Calculated properties

1. CuAuZnPbSe4 [I-4], on the lattice of CuAuZnGeSe4: r2SCAN+SOC density of states N(E) averaged over approximately E_F ± 0.2 eV 0.236 states/eV per atom
2. cubic Cu₄PtHf [F4̄3m, No. 216]: HSE density of states N(E) averaged over approximately E_F ± 0.2 eV 0.306 states/eV per atom